According to r²SCAN, Ge$_{3}$Sn$_{3}$C$_{2}$ [R3m, no. 160] has a formation energy of 0.49 eV/atom.
At the r²SCAN level, Sr$_{3}$CaO$_{4}$ [Cmmm, no. 65] shows a V/N of 16.3 Å3/atom.
According to r²SCAN, Ca3PBr3 [Pm-3m] (-1% uniaxial strain along [001]) (remark: without LO-TO splitting) has a maximum zone-center phonon frequency (no LO-TO splitting) of 242 cm^-1.
At the r²SCAN level, HgMgSe$_{2}$ [Pmc2$_{1}$, no. 26] (+2.4% (001) biaxial strain) (remark: without LO-TO splitting) shows a maximum zone-center phonon frequency (no LO-TO splitting) of 268 cm^-1.
According to PBEsol+DMFT, ZrPdGe$_{2}$ [P4/nmm, no. 129] has a long-time d-shell moment in the paramagnet (maximum over sites) of 0.027 μ_B, a maximum instantaneous local moment of a d shell of 0.758 μ_B and a quasiparticle mass renormalization of 1.017.
According to r²SCAN, In6PSb5 [C222] has a mass density of 5.497 g/cm^3, a ⟨d$_{NN}$⟩ of 2.735 Å, a lattice parameter a of 6.447 Å, a b of 19.31 Å, a c-axis length of 6.448 Å and an average distance from Sb to its 4 nearest neighbors of 2.829 Å.
According to HSE06, CdI2Cl [C2] has a V/N of 46.4 Å3/atom.
According to PET-OMAD-S+D3(BJ) (machine-learned potential), Ga2Al2As3Sb [C2] has a lowest ω$_{opt}$(Γ) (< 0 if imaginary) of 69.04 cm^-1.
At the HSEsol level, In2GaAs3 [I-4m2] shows a computed E$_{g}$^dir of 0.415 eV.
According to GGA-PBEsol, YPt2Cu3 [Imm2] has a ρ(300 K) of 16.3 μΩ-cm.
At the PET-OMAD-S (machine-learned potential) level, Ga$_{3}$AlNAs$_{3}$ [Pmm2, no. 25] shows a formation energy of -0.33 eV/atom.
According to r²SCAN, Ga2AlNP2 [Imm2] has a harmonic average of the effective mass of holes over crystal directions of 0.278 m_0.